Simulation summary

| Formula | Space group | Method | Remark | Result |
|---|---|---|---|---|
| Mg5Ag6In | Immm | r2SCAN+SOC | - | volume 18.2 Å^3/atom |
| Sc4RhCo2Ag | R-3m | r2SCAN+rVV10 | doubtful: a missing or small moment may come from starting with too little spin, or none | near-Fermi-level density of states (DOS, window half-width ≈ 0.2 eV) 0.597 states/eV per atom |